Relaxed structures from a DFT study of Br at the Σ9 (114)[1-10] symmetric tilt grain boundary in bcc Mo

They can include metastable forms and reference structures, such as a clean host or a free molecule. Learned potentials proposed many of the starting structures, and made any amorphous part.

A periodic cell (1 Br and 144 Mo atoms), relaxed in r2SCAN with the first 20 atoms held:
145
Lattice="8.9117 0 0 0 9.4523 0 0 0 27.2938" pbc="T T T"
Mo 1.114 3.699 0.082
Mo 5.57 3.699 0.082
Mo 3.342 8.425 0.082
Mo 7.798 8.425 0.082
Mo 1.114 1.07 0.304
Mo 5.57 1.07 0.304
Mo 3.342 5.796 0.304
Mo 7.798 5.796 0.304
Mo 3.342 3.192 1.466
Mo 7.798 3.192 1.466
Mo 1.114 7.918 1.466
Mo 5.57 7.918 1.466
Mo 3.342 0.528 25.355
Mo 7.798 0.528 25.355
Mo 1.114 5.255 25.355
Mo 5.57 5.255 25.355
Mo 3.342 3.078 26.033
Mo 7.798 3.078 26.033
Mo 1.114 7.804 26.033
Mo 5.57 7.804 26.033
Mo 3.342 0.623 2.077
Mo 7.798 0.623 2.077
Mo 1.114 5.349 2.073
Mo 5.57 5.349 2.073
Mo 1.115 2.654 2.846
Mo 5.57 2.653 2.848
Mo 3.342 7.379 2.843
Mo 7.799 7.379 2.842
Mo 1.114 0.054 3.538
Mo 5.571 0.052 3.54
Mo 3.342 4.78 3.542
Mo 7.798 4.78 3.54
Mo 3.343 2.12 4.327
Mo 7.797 2.119 4.326
Mo 1.113 6.846 4.325
Mo 5.569 6.846 4.329
Mo 1.114 4.243 5.02
Mo 5.569 4.243 5.021
Mo 3.342 8.969 5.026
Mo 7.798 8.969 5.022
Mo 1.113 1.608 5.781
Mo 5.57 1.607 5.79
Mo 3.341 6.337 5.78
Mo 7.796 6.336 5.78
Mo 3.343 3.716 6.494
Mo 7.795 3.719 6.494
Mo 1.113 8.444 6.492
Mo 5.567 8.442 6.496
Mo 3.342 1.073 7.28
Mo 7.792 1.069 7.278
Mo 1.115 5.801 7.276
Mo 5.564 5.8 7.285
Mo 1.112 3.182 7.971
Mo 5.568 3.186 7.979
Mo 3.344 7.91 7.991
Mo 7.788 7.909 7.981
Mo 1.113 0.551 8.728
Mo 3.348 5.286 8.721
Mo 7.795 5.287 8.721
Mo 5.562 0.555 8.757
Mo 3.333 2.659 9.446
Mo 7.794 2.652 9.44
Mo 1.11 7.399 9.447
Mo 5.571 7.394 9.46
Mo 5.56 4.747 10.241
Mo 1.108 4.756 10.213
Mo 3.34 9.445 10.22
Mo 7.798 9.437 10.212
Mo 1.123 2.125 10.923
Mo 5.551 2.119 10.933
Mo 3.344 6.874 10.957
Mo 7.794 6.88 10.953
Mo 7.86 4.215 11.538
Mo 3.261 4.215 11.608
Mo 1.117 8.888 11.655
Mo 5.566 8.894 11.726
Mo 3.305 1.54 12.327
Mo 7.876 1.472 12.288
Mo 1.091 6.384 12.346
Mo 5.581 6.37 12.364
Mo 1.133 0.998 13.716
Mo 5.569 1.041 13.721
Br 6.978 3.374 13.734
Mo 4.569 3.631 13.734
Mo 7.889 5.803 13.749
Mo 3.298 5.879 13.734
Mo 1.425 3.632 13.786
Mo 3.359 8.447 14.011
Mo 7.805 8.356 13.974
Mo 5.576 6.297 15.141
Mo 3.309 1.504 15.162
Mo 7.875 1.467 15.191
Mo 1.101 6.32 15.154
Mo 5.574 8.835 15.739
Mo 1.112 8.834 15.803
Mo 3.272 4.165 15.872
Mo 7.867 4.173 15.945
Mo 5.56 2.069 16.545
Mo 3.345 6.805 16.549
Mo 1.129 2.071 16.557
Mo 7.795 6.805 16.561
Mo 1.116 4.686 17.28
Mo 5.56 4.675 17.262
Mo 3.342 9.385 17.257
Mo 7.801 9.381 17.255
Mo 1.114 7.328 18.046
Mo 5.575 7.324 18.034
Mo 3.337 2.586 18.053
Mo 7.799 2.585 18.055
Mo 1.115 0.474 18.745
Mo 5.569 0.479 18.717
Mo 3.353 5.213 18.775
Mo 7.8 5.213 18.775
Mo 1.116 3.099 19.509
Mo 5.573 3.105 19.502
Mo 3.347 7.832 19.499
Mo 7.792 7.832 19.509
Mo 3.345 0.993 20.212
Mo 7.795 0.991 20.211
Mo 1.119 5.72 20.217
Mo 5.567 5.72 20.211
Mo 3.345 3.632 21.006
Mo 7.798 3.635 21.005
Mo 1.116 8.363 21.001
Mo 5.571 8.362 20.997
Mo 1.114 1.519 21.706
Mo 5.572 1.517 21.699
Mo 3.343 6.252 21.713
Mo 7.799 6.252 21.712
Mo 1.115 4.145 22.456
Mo 5.572 4.145 22.455
Mo 3.342 8.872 22.45
Mo 7.798 8.872 22.454
Mo 3.344 2.024 23.168
Mo 7.798 2.023 23.168
Mo 5.57 6.75 23.165
Mo 1.115 6.75 23.168
Mo 3.343 4.683 23.954
Mo 7.798 4.683 23.956
Mo 1.115 9.409 23.954
Mo 5.572 9.409 23.954
Mo 1.115 2.557 24.662
Mo 5.571 2.557 24.658
Mo 3.344 7.284 24.666
Mo 7.8 7.282 24.666

A periodic cell (1 Br and 143 Mo atoms), relaxed in r2SCAN with the first 20 atoms held:
144
Lattice="8.9117 0 0 0 9.4523 0 0 0 27.2938" pbc="T T T"
Mo 1.114 3.699 0.082
Mo 5.57 3.699 0.082
Mo 3.342 8.425 0.082
Mo 7.798 8.425 0.082
Mo 1.114 1.07 0.304
Mo 5.57 1.07 0.304
Mo 3.342 5.796 0.304
Mo 7.798 5.796 0.304
Mo 3.342 3.192 1.466
Mo 7.798 3.192 1.466
Mo 1.114 7.918 1.466
Mo 5.57 7.918 1.466
Mo 3.342 0.528 25.355
Mo 7.798 0.528 25.355
Mo 1.114 5.255 25.355
Mo 5.57 5.255 25.355
Mo 3.342 3.078 26.033
Mo 7.798 3.078 26.033
Mo 1.114 7.804 26.033
Mo 5.57 7.804 26.033
Mo 3.344 0.618 2.084
Mo 7.799 0.618 2.085
Mo 1.114 5.343 2.083
Mo 5.572 5.344 2.083
Mo 1.117 2.648 2.857
Mo 5.572 2.648 2.858
Mo 3.344 7.374 2.858
Mo 7.8 7.374 2.857
Mo 1.117 0.044 3.555
Mo 5.574 0.044 3.555
Mo 3.345 4.77 3.554
Mo 7.801 4.77 3.554
Mo 3.345 2.108 4.34
Mo 7.801 2.109 4.34
Mo 1.118 6.837 4.338
Mo 5.574 6.836 4.337
Mo 1.119 4.229 5.039
Mo 5.573 4.229 5.039
Mo 3.347 8.955 5.042
Mo 7.803 8.955 5.042
Mo 1.119 1.592 5.808
Mo 5.575 1.592 5.807
Mo 3.346 6.32 5.808
Mo 7.802 6.32 5.808
Mo 3.348 3.7 6.516
Mo 7.804 3.7 6.519
Mo 1.12 8.427 6.521
Mo 5.573 8.428 6.522
Mo 3.346 1.049 7.302
Mo 7.804 1.048 7.303
Mo 1.122 5.781 7.293
Mo 5.575 5.783 7.293
Mo 1.119 3.158 8.006
Mo 5.575 3.157 8.008
Mo 3.347 7.884 8.013
Mo 7.806 7.885 8.014
Mo 1.12 0.519 8.784
Mo 5.579 0.516 8.783
Mo 7.806 5.249 8.775
Mo 3.347 5.251 8.777
Mo 3.349 2.633 9.474
Mo 7.807 2.637 9.478
Mo 1.118 7.366 9.49
Mo 5.58 7.362 9.484
Mo 1.121 4.718 10.246
Mo 5.581 4.721 10.238
Mo 3.35 9.43 10.267
Mo 7.805 9.436 10.28
Mo 1.122 2.099 10.963
Mo 5.576 2.105 10.963
Mo 3.353 6.833 10.976
Mo 7.81 6.836 10.975
Mo 3.338 4.14 11.717
Mo 7.819 4.142 11.697
Mo 1.116 8.859 11.756
Mo 5.588 8.859 11.752
Mo 3.345 1.529 12.357
Mo 7.817 1.583 12.379
Mo 1.108 6.276 12.383
Mo 5.594 6.274 12.367
Mo 5.501 3.642 13.258
Mo 1.237 3.678 13.368
Mo 7.811 8.337 13.5
Mo 3.358 8.382 13.478
Mo 5.576 1.024 13.75
Mo 1.113 1.052 13.767
Mo 7.826 5.729 13.771
Mo 3.35 5.769 13.766
Mo 3.337 1.617 15.108
Mo 1.137 6.362 15.138
Mo 5.525 6.382 15.135
Mo 7.814 1.467 15.158
Br 7.146 3.905 15.37
Mo 3.309 4.167 15.808
Mo 1.129 8.879 15.781
Mo 5.551 8.869 15.767
Mo 1.119 2.1 16.537
Mo 5.522 2.054 16.543
Mo 3.334 6.854 16.511
Mo 7.794 6.867 16.509
Mo 1.107 4.717 17.218
Mo 3.334 9.435 17.217
Mo 7.802 9.398 17.216
Mo 5.566 4.736 17.271
Mo 3.331 2.637 18.007
Mo 7.809 2.618 18.034
Mo 1.111 7.363 18.011
Mo 5.565 7.365 18.015
Mo 1.121 0.504 18.729
Mo 5.555 0.509 18.723
Mo 3.318 5.24 18.719
Mo 7.811 5.243 18.716
Mo 1.111 3.139 19.474
Mo 5.566 3.14 19.481
Mo 3.339 7.854 19.473
Mo 7.794 7.864 19.481
Mo 3.34 1.02 20.183
Mo 7.796 1.029 20.169
Mo 1.104 5.748 20.193
Mo 5.567 5.75 20.196
Mo 3.339 3.66 20.974
Mo 7.794 3.66 20.985
Mo 1.107 8.389 20.984
Mo 5.571 8.388 20.985
Mo 1.113 1.547 21.686
Mo 5.567 1.544 21.686
Mo 3.339 6.268 21.677
Mo 7.793 6.267 21.675
Mo 1.111 4.164 22.438
Mo 5.567 4.163 22.439
Mo 3.34 8.888 22.437
Mo 7.796 8.887 22.439
Mo 3.341 2.037 23.149
Mo 7.796 2.035 23.146
Mo 1.114 6.761 23.156
Mo 5.567 6.761 23.157
Mo 3.342 4.691 23.944
Mo 7.797 4.691 23.944
Mo 1.115 9.422 23.946
Mo 5.57 9.421 23.944
Mo 7.799 7.291 24.646
Mo 1.113 2.565 24.655
Mo 5.571 2.564 24.654
Mo 3.341 7.29 24.651

A periodic cell (1 Br and 143 Mo atoms), relaxed in r2SCAN with the first 20 atoms held:
144
Lattice="8.9117 0 0 0 9.4523 0 0 0 27.2938" pbc="T T T"
Mo 1.114 3.699 0.082
Mo 5.57 3.699 0.082
Mo 3.342 8.425 0.082
Mo 7.798 8.425 0.082
Mo 1.114 1.07 0.304
Mo 5.57 1.07 0.304
Mo 3.342 5.796 0.304
Mo 7.798 5.796 0.304
Mo 3.342 3.192 1.466
Mo 7.798 3.192 1.466
Mo 1.114 7.918 1.466
Mo 5.57 7.918 1.466
Mo 3.342 0.528 25.355
Mo 7.798 0.528 25.355
Mo 1.114 5.255 25.355
Mo 5.57 5.255 25.355
Mo 3.342 3.078 26.033
Mo 7.798 3.078 26.033
Mo 1.114 7.804 26.033
Mo 5.57 7.804 26.033
Mo 3.342 0.625 2.083
Mo 7.798 0.624 2.084
Mo 1.114 5.35 2.081
Mo 5.57 5.351 2.082
Mo 1.114 2.658 2.858
Mo 5.571 2.657 2.856
Mo 3.342 7.384 2.854
Mo 7.799 7.384 2.855
Mo 3.343 4.784 3.549
Mo 1.115 0.058 3.55
Mo 5.571 0.056 3.551
Mo 7.798 4.784 3.551
Mo 3.343 2.124 4.341
Mo 7.799 2.124 4.341
Mo 1.113 6.854 4.343
Mo 5.571 6.851 4.341
Mo 1.115 4.25 5.035
Mo 5.571 4.248 5.037
Mo 3.344 8.975 5.039
Mo 7.798 8.975 5.04
Mo 1.115 1.612 5.809
Mo 5.57 1.615 5.802
Mo 3.344 6.343 5.798
Mo 7.797 6.343 5.801
Mo 3.342 3.727 6.51
Mo 7.798 3.726 6.513
Mo 1.113 8.45 6.515
Mo 5.57 8.451 6.518
Mo 3.34 1.077 7.307
Mo 7.797 1.079 7.309
Mo 1.113 5.809 7.304
Mo 5.57 5.809 7.308
Mo 1.113 3.196 7.995
Mo 5.57 3.191 8.006
Mo 3.335 7.922 8.007
Mo 7.801 7.92 8.014
Mo 1.109 0.564 8.786
Mo 5.567 0.56 8.763
Mo 3.343 5.295 8.75
Mo 7.801 5.294 8.755
Mo 3.344 2.682 9.462
Mo 7.791 2.682 9.48
Mo 1.114 7.407 9.48
Mo 5.572 7.407 9.487
Mo 1.098 4.752 10.244
Mo 3.344 0.007 10.276
Mo 7.791 0.008 10.274
Mo 5.59 4.751 10.272
Mo 1.098 2.118 10.924
Mo 5.568 2.139 10.967
Mo 3.338 6.878 10.962
Mo 7.806 6.874 10.978
Mo 3.379 4.206 11.615
Mo 7.772 4.187 11.68
Mo 5.565 8.904 11.699
Mo 1.11 8.901 11.772
Mo 3.382 1.596 12.341
Mo 7.758 1.604 12.353
Mo 1.116 6.388 12.37
Mo 5.567 6.363 12.378
Mo 5.557 1.003 13.734
Mo 1.081 1.056 13.739
Br 1.911 3.501 13.739
Mo 3.399 5.781 13.742
Mo 7.79 5.769 13.736
Mo 3.324 8.363 13.842
Mo 5.691 3.621 13.882
Mo 7.807 8.379 13.892
Mo 7.765 1.538 15.141
Mo 1.116 6.308 15.136
Mo 5.569 6.299 15.112
Mo 3.376 1.552 15.151
Mo 1.111 8.83 15.691
Mo 7.781 4.124 15.79
Mo 5.562 8.84 15.766
Mo 3.377 4.151 15.867
Mo 5.57 2.067 16.528
Mo 3.34 6.804 16.539
Mo 7.806 6.796 16.522
Mo 1.102 2.058 16.566
Mo 5.595 4.671 17.213
Mo 3.344 9.389 17.207
Mo 7.794 9.385 17.21
Mo 1.096 4.674 17.258
Mo 3.348 2.605 18.034
Mo 7.793 2.6 18.02
Mo 1.116 7.328 18.017
Mo 5.573 7.328 18.008
Mo 1.113 0.481 18.695
Mo 5.568 0.475 18.719
Mo 3.344 5.213 18.743
Mo 7.804 5.209 18.737
Mo 1.115 3.106 19.494
Mo 5.572 3.103 19.481
Mo 3.337 7.835 19.482
Mo 7.804 7.833 19.476
Mo 3.342 0.99 20.187
Mo 7.798 0.991 20.185
Mo 1.115 5.724 20.194
Mo 5.572 5.721 20.184
Mo 3.344 3.638 20.99
Mo 7.799 3.637 20.988
Mo 1.115 8.361 20.983
Mo 5.571 8.363 20.98
Mo 1.115 1.518 21.683
Mo 5.571 1.521 21.688
Mo 3.346 6.251 21.695
Mo 7.796 6.25 21.693
Mo 1.116 4.146 22.444
Mo 5.571 4.144 22.442
Mo 3.344 8.873 22.439
Mo 7.798 8.873 22.438
Mo 3.342 2.022 23.155
Mo 7.799 2.022 23.155
Mo 1.114 6.752 23.154
Mo 5.571 6.751 23.154
Mo 3.343 4.685 23.947
Mo 7.798 4.684 23.946
Mo 1.115 9.411 23.946
Mo 5.571 9.408 23.943
Mo 1.115 2.559 24.651
Mo 5.571 2.558 24.654
Mo 3.343 7.285 24.657
Mo 7.8 7.285 24.655

A periodic cell (1 Br and 143 Mo atoms), relaxed in r2SCAN with the first 20 atoms held:
144
Lattice="8.9117 0 0 0 9.4523 0 0 0 27.2938" pbc="T T T"
Mo 1.114 3.699 0.082
Mo 5.57 3.699 0.082
Mo 3.342 8.425 0.082
Mo 7.798 8.425 0.082
Mo 1.114 1.07 0.304
Mo 5.57 1.07 0.304
Mo 3.342 5.796 0.304
Mo 7.798 5.796 0.304
Mo 3.342 3.192 1.466
Mo 7.798 3.192 1.466
Mo 1.114 7.918 1.466
Mo 5.57 7.918 1.466
Mo 3.342 0.528 25.355
Mo 7.798 0.528 25.355
Mo 1.114 5.255 25.355
Mo 5.57 5.255 25.355
Mo 3.342 3.078 26.033
Mo 7.798 3.078 26.033
Mo 1.114 7.804 26.033
Mo 5.57 7.804 26.033
Mo 3.342 0.618 2.092
Mo 7.797 0.616 2.092
Mo 1.114 5.345 2.086
Mo 5.57 5.345 2.087
Mo 1.115 2.649 2.862
Mo 5.57 2.649 2.862
Mo 3.342 7.375 2.863
Mo 7.798 7.376 2.864
Mo 1.115 0.047 3.56
Mo 5.57 0.047 3.561
Mo 3.343 4.77 3.561
Mo 7.799 4.771 3.56
Mo 7.798 2.111 4.349
Mo 1.114 6.838 4.346
Mo 5.571 6.839 4.346
Mo 3.342 2.111 4.351
Mo 1.114 4.232 5.046
Mo 5.571 4.232 5.047
Mo 3.343 8.957 5.053
Mo 7.799 8.957 5.052
Mo 1.115 1.596 5.818
Mo 5.57 1.595 5.818
Mo 3.341 6.322 5.819
Mo 7.798 6.322 5.817
Mo 3.342 3.702 6.537
Mo 7.797 3.704 6.531
Mo 1.114 8.432 6.528
Mo 5.569 8.432 6.528
Mo 3.341 1.052 7.327
Mo 7.797 1.053 7.319
Mo 1.113 5.787 7.307
Mo 5.569 5.788 7.307
Mo 1.115 3.166 8.019
Mo 5.567 3.166 8.02
Mo 3.341 7.891 8.03
Mo 7.797 7.892 8.029
Mo 1.114 0.529 8.799
Mo 5.567 0.529 8.8
Mo 3.34 5.258 8.791
Mo 7.796 5.257 8.79
Mo 3.341 2.636 9.514
Mo 7.797 2.642 9.502
Mo 1.115 7.379 9.495
Mo 5.566 7.379 9.495
Mo 1.113 4.723 10.259
Mo 5.568 4.724 10.259
Mo 3.341 9.438 10.319
Mo 7.796 9.437 10.293
Mo 1.115 2.11 10.982
Mo 5.566 2.11 10.982
Mo 3.341 6.843 10.988
Mo 7.796 6.845 10.986
Mo 3.341 4.147 11.723
Mo 7.796 4.146 11.738
Mo 1.106 8.877 11.779
Mo 5.576 8.877 11.781
Mo 3.341 1.585 12.413
Mo 7.797 1.557 12.388
Mo 1.114 6.306 12.375
Mo 5.568 6.306 12.375
Mo 1.032 3.72 13.367
Mo 5.65 3.72 13.366
Mo 7.798 8.397 13.649
Mo 3.337 8.267 13.666
Mo 1.108 1.025 13.772
Mo 5.579 1.026 13.773
Mo 3.343 5.695 13.773
Mo 7.798 5.768 13.774
Mo 7.799 1.607 15.117
Br 3.342 1.774 15.061
Mo 1.106 6.274 15.115
Mo 5.58 6.272 15.116
Mo 1.079 8.815 15.74
Mo 5.603 8.815 15.74
Mo 3.342 4.161 15.847
Mo 7.797 4.157 15.791
Mo 1.093 2.12 16.505
Mo 5.589 2.12 16.504
Mo 7.798 6.85 16.501
Mo 3.342 6.859 16.485
Mo 1.108 4.717 17.227
Mo 5.575 4.717 17.228
Mo 3.341 9.449 17.158
Mo 7.796 9.433 17.204
Mo 3.341 2.644 18.034
Mo 7.797 2.639 17.994
Mo 1.115 7.366 17.991
Mo 5.567 7.367 17.991
Mo 1.111 0.517 18.691
Mo 5.57 0.517 18.691
Mo 7.797 5.246 18.717
Mo 3.342 5.264 18.723
Mo 3.34 7.873 19.439
Mo 1.111 3.14 19.477
Mo 5.571 3.138 19.477
Mo 7.796 7.866 19.463
Mo 3.341 1.02 20.175
Mo 7.797 1.02 20.167
Mo 1.117 5.758 20.176
Mo 5.565 5.758 20.176
Mo 3.342 3.659 20.962
Mo 7.798 3.66 20.966
Mo 1.116 8.391 20.963
Mo 5.567 8.391 20.963
Mo 1.114 1.544 21.675
Mo 5.57 1.544 21.675
Mo 3.341 6.271 21.685
Mo 7.798 6.275 21.682
Mo 1.114 4.164 22.431
Mo 5.569 4.165 22.431
Mo 3.342 8.889 22.42
Mo 7.798 8.892 22.426
Mo 3.342 2.038 23.146
Mo 7.797 2.036 23.146
Mo 1.113 6.766 23.147
Mo 5.571 6.766 23.148
Mo 3.342 4.694 23.934
Mo 7.798 4.694 23.94
Mo 1.115 9.42 23.938
Mo 5.569 9.42 23.938
Mo 1.115 2.567 24.647
Mo 5.57 2.566 24.647
Mo 3.342 7.292 24.655
Mo 7.798 7.293 24.651

A periodic cell (1 Br and 143 Mo atoms), relaxed in r2SCAN with the first 20 atoms held:
144
Lattice="8.9117 0 0 0 9.4523 0 0 0 27.2938" pbc="T T T"
Mo 1.114 3.699 0.082
Mo 5.57 3.699 0.082
Mo 3.342 8.425 0.082
Mo 7.798 8.425 0.082
Mo 1.114 1.07 0.304
Mo 5.57 1.07 0.304
Mo 3.342 5.796 0.304
Mo 7.798 5.796 0.304
Mo 3.342 3.192 1.466
Mo 7.798 3.192 1.466
Mo 1.114 7.918 1.466
Mo 5.57 7.918 1.466
Mo 3.342 0.528 25.355
Mo 7.798 0.528 25.355
Mo 1.114 5.255 25.355
Mo 5.57 5.255 25.355
Mo 3.342 3.078 26.033
Mo 7.798 3.078 26.033
Mo 1.114 7.804 26.033
Mo 5.57 7.804 26.033
Mo 3.345 0.627 2.083
Mo 7.799 0.629 2.08
Mo 1.116 5.355 2.083
Mo 5.571 5.353 2.084
Mo 1.117 2.662 2.857
Mo 5.574 2.663 2.856
Mo 3.345 7.389 2.86
Mo 7.799 7.389 2.864
Mo 1.118 0.066 3.55
Mo 5.573 0.066 3.551
Mo 3.345 4.788 3.552
Mo 7.802 4.789 3.552
Mo 3.346 2.132 4.346
Mo 7.803 2.132 4.35
Mo 1.119 6.858 4.34
Mo 5.572 6.857 4.34
Mo 1.12 4.258 5.039
Mo 5.575 4.259 5.04
Mo 3.348 8.984 5.042
Mo 7.803 8.984 5.038
Mo 1.12 1.628 5.807
Mo 5.574 1.631 5.808
Mo 7.806 6.349 5.817
Mo 3.348 6.351 5.815
Mo 3.349 3.739 6.525
Mo 7.805 3.739 6.516
Mo 1.115 8.467 6.512
Mo 5.579 8.467 6.514
Mo 3.347 1.094 7.308
Mo 7.801 1.103 7.322
Mo 1.121 5.825 7.295
Mo 5.583 5.823 7.298
Mo 1.12 3.213 8.007
Mo 5.576 3.213 8.015
Mo 3.347 7.929 8.014
Mo 7.805 7.938 8.005
Mo 1.131 0.575 8.768
Mo 5.568 0.571 8.764
Mo 3.368 5.305 8.774
Mo 7.788 5.312 8.776
Mo 3.357 2.694 9.487
Mo 7.79 2.68 9.463
Mo 1.123 7.424 9.477
Mo 5.576 7.421 9.483
Mo 1.123 4.792 10.215
Mo 3.354 0.036 10.27
Mo 7.796 0.002 10.269
Mo 5.581 4.773 10.27
Mo 1.173 2.102 10.951
Mo 5.569 2.15 10.955
Mo 3.354 6.902 10.981
Mo 7.807 6.917 10.979
Mo 3.379 4.205 11.678
Mo 1.137 8.905 11.712
Mo 5.56 8.918 11.699
Br 8.451 3.93 12.101
Mo 7.788 1.499 12.344
Mo 3.354 1.646 12.388
Mo 1.163 6.415 12.358
Mo 5.553 6.396 12.356
Mo 1.118 1.01 13.739
Mo 5.575 1.044 13.724
Mo 7.774 5.729 13.713
Mo 3.337 5.761 13.722
Mo 7.783 8.326 14.004
Mo 3.331 8.37 14.012
Mo 5.45 3.663 14.118
Mo 1.18 3.62 14.225
Mo 3.343 1.499 15.135
Mo 7.782 1.548 15.113
Mo 1.093 6.244 15.122
Mo 5.577 6.244 15.107
Mo 1.1 8.821 15.739
Mo 5.569 8.822 15.732
Mo 3.346 4.102 15.768
Mo 7.779 4.104 15.786
Mo 1.109 2.06 16.526
Mo 5.563 2.054 16.529
Mo 3.334 6.786 16.517
Mo 7.789 6.79 16.517
Mo 5.565 4.667 17.243
Mo 3.337 9.381 17.223
Mo 7.793 9.386 17.213
Mo 1.105 4.67 17.251
Mo 3.339 2.58 18.02
Mo 7.792 2.584 18.015
Mo 1.107 7.309 18.009
Mo 5.568 7.313 18.004
Mo 1.108 0.456 18.709
Mo 5.566 0.46 18.708
Mo 3.339 5.191 18.715
Mo 7.792 5.19 18.716
Mo 1.112 3.09 19.479
Mo 5.567 3.091 19.481
Mo 3.339 7.818 19.475
Mo 7.792 7.817 19.474
Mo 3.341 0.981 20.189
Mo 7.794 0.98 20.189
Mo 1.112 5.714 20.198
Mo 5.564 5.712 20.198
Mo 3.34 3.628 20.983
Mo 7.795 3.628 20.98
Mo 1.113 8.355 20.978
Mo 5.567 8.354 20.978
Mo 1.112 1.514 21.686
Mo 5.568 1.514 21.686
Mo 3.341 6.242 21.685
Mo 7.796 6.242 21.685
Mo 1.114 4.14 22.439
Mo 5.568 4.14 22.439
Mo 3.341 8.866 22.437
Mo 7.796 8.866 22.437
Mo 3.341 2.019 23.155
Mo 7.797 2.019 23.155
Mo 1.113 6.746 23.157
Mo 5.569 6.747 23.157
Mo 3.342 4.679 23.943
Mo 7.798 4.68 23.942
Mo 1.113 9.405 23.94
Mo 5.57 9.405 23.941
Mo 1.114 2.555 24.651
Mo 5.57 2.555 24.652
Mo 3.342 7.282 24.651
Mo 7.798 7.281 24.653

A periodic cell (1 Br and 143 Mo atoms), relaxed in r2SCAN with the first 20 atoms held:
144
Lattice="8.9117 0 0 0 9.4523 0 0 0 27.2938" pbc="T T T"
Mo 1.114 3.699 0.082
Mo 5.57 3.699 0.082
Mo 3.342 8.425 0.082
Mo 7.798 8.425 0.082
Mo 1.114 1.07 0.304
Mo 5.57 1.07 0.304
Mo 3.342 5.796 0.304
Mo 7.798 5.796 0.304
Mo 3.342 3.192 1.466
Mo 7.798 3.192 1.466
Mo 1.114 7.918 1.466
Mo 5.57 7.918 1.466
Mo 3.342 0.528 25.355
Mo 7.798 0.528 25.355
Mo 1.114 5.255 25.355
Mo 5.57 5.255 25.355
Mo 3.342 3.078 26.033
Mo 7.798 3.078 26.033
Mo 1.114 7.804 26.033
Mo 5.57 7.804 26.033
Mo 3.341 0.627 2.091
Mo 7.797 0.626 2.091
Mo 1.114 5.353 2.085
Mo 5.57 5.353 2.085
Mo 1.115 2.663 2.864
Mo 5.569 2.664 2.864
Mo 3.343 7.39 2.858
Mo 7.798 7.391 2.859
Mo 1.115 0.065 3.56
Mo 5.57 0.064 3.56
Mo 3.342 4.791 3.562
Mo 7.798 4.79 3.558
Mo 1.113 6.861 4.349
Mo 5.569 6.861 4.349
Mo 3.342 2.134 4.352
Mo 7.797 2.133 4.352
Mo 1.113 4.26 5.047
Mo 5.57 4.259 5.048
Mo 3.341 8.983 5.06
Mo 7.798 8.986 5.053
Mo 1.113 1.628 5.819
Mo 5.569 1.628 5.819
Mo 3.341 6.354 5.81
Mo 7.797 6.359 5.812
Mo 3.341 3.739 6.536
Mo 7.797 3.739 6.534
Mo 1.116 8.469 6.537
Mo 5.566 8.47 6.536
Mo 3.34 1.095 7.316
Mo 7.796 1.095 7.324
Mo 1.116 5.833 7.318
Mo 5.564 5.833 7.318
Mo 1.109 3.215 8.011
Mo 5.57 3.215 8.01
Mo 7.796 7.94 8.026
Mo 3.34 7.947 8.054
Mo 1.11 0.584 8.799
Mo 5.568 0.584 8.798
Mo 3.34 5.332 8.772
Mo 7.795 5.314 8.776
Mo 3.34 2.705 9.458
Mo 7.795 2.699 9.503
Mo 1.113 7.426 9.505
Mo 5.566 7.426 9.504
Mo 7.796 0.04 10.28
Mo 3.341 0.055 10.325
Mo 1.108 4.777 10.264
Mo 5.572 4.777 10.264
Mo 1.091 2.176 10.985
Mo 5.592 2.176 10.985
Mo 3.34 6.917 11.015
Mo 7.796 6.904 10.993
Mo 3.341 4.195 11.642
Mo 7.796 4.203 11.696
Mo 1.074 8.861 11.733
Mo 5.606 8.863 11.731
Mo 7.797 1.644 12.379
Br 3.34 1.808 12.436
Mo 1.106 6.316 12.385
Mo 5.576 6.316 12.385
Mo 1.103 1.024 13.713
Mo 5.58 1.022 13.713
Mo 3.342 5.69 13.716
Mo 7.796 5.769 13.716
Mo 3.337 8.267 13.923
Mo 7.795 8.402 13.892
Mo 1.026 3.709 14.121
Mo 5.653 3.709 14.12
Mo 3.34 1.549 15.078
Mo 7.795 1.529 15.106
Mo 1.111 6.268 15.122
Mo 5.569 6.269 15.122
Mo 7.795 4.11 15.749
Mo 1.104 8.838 15.706
Mo 5.575 8.839 15.707
Mo 3.34 4.111 15.763
Mo 1.114 2.065 16.511
Mo 5.564 2.066 16.513
Mo 3.341 6.795 16.508
Mo 7.796 6.798 16.512
Mo 1.113 4.671 17.235
Mo 5.567 4.671 17.235
Mo 3.34 9.39 17.175
Mo 7.796 9.39 17.198
Mo 3.341 2.582 17.981
Mo 7.796 2.588 17.995
Mo 1.116 7.325 18.002
Mo 5.565 7.325 18.002
Mo 1.113 0.468 18.693
Mo 5.567 0.469 18.694
Mo 3.34 5.198 18.703
Mo 7.796 5.196 18.705
Mo 1.115 3.097 19.471
Mo 5.567 3.098 19.471
Mo 3.341 7.824 19.462
Mo 7.797 7.825 19.463
Mo 3.341 0.985 20.169
Mo 7.797 0.985 20.177
Mo 1.112 5.718 20.188
Mo 5.569 5.718 20.187
Mo 3.341 3.63 20.963
Mo 7.797 3.631 20.97
Mo 1.114 8.359 20.972
Mo 5.569 8.359 20.973
Mo 1.114 1.517 21.677
Mo 5.569 1.518 21.676
Mo 3.341 6.244 21.676
Mo 7.797 6.244 21.679
Mo 1.114 4.143 22.434
Mo 5.57 4.143 22.434
Mo 3.342 8.869 22.43
Mo 7.797 8.87 22.43
Mo 3.342 2.021 23.147
Mo 7.797 2.021 23.149
Mo 1.113 6.749 23.151
Mo 5.57 6.749 23.151
Mo 3.342 4.679 23.935
Mo 7.799 4.679 23.936
Mo 1.115 9.408 23.937
Mo 5.57 9.408 23.937
Mo 1.115 2.555 24.649
Mo 5.569 2.556 24.648
Mo 3.342 7.282 24.647
Mo 7.798 7.283 24.647
